Calculated properties

O vacancy near the interface, SiO2 on Si3N4, a-SiO2 side, 2.6 Å from interface 2, site with 2 Si nearest neighbors by DFT (r2SCAN) (remark: one site in one model; shallow levels aren't counted) → stable charge with the Fermi level at the VBM of amorphous Si3N4 2 e, stable charge with the Fermi level at the CBM of amorphous Si3N4 0.00 e